1. H2CdO2 (space group Cm), +2% uniaxial strain along [100]: DFT (PBEsol) mean lateral strain ε_lat -0.733 %